With DFT (r2SCAN), we obtain for orthorhombic Al3 Ga1 V12 in Pmmm, orthorhombic a states at the Fermi level of 1.10 per eV per atom.
With DFT (r2SCAN), we obtain for orthorhombic Mg1 Sc3 Zn1 in Cmcm, orthorhombic a magnetisation of 0.13 T and a spin polarisation at Fermi level of -32 %.